{"compound": "K2AcNpO6", "space_group": "P2_1/c", "method": "HSE06", "theoretical minimum direct band gap [eV]": 3.04, "bandgap calculated with spin–orbit coupling (SOC) [eV]": 2.47, "theoretical smallest direct gap including spin–orbit coupling (SOC) [eV]": 2.52}
{"compound": "Li2NpN2", "space_group": "P-3m1", "method": "r2SCAN", "theoretical minimum direct band gap [eV]": 0.66, "bandgap calculated with spin–orbit coupling (SOC) [eV]": 0.00}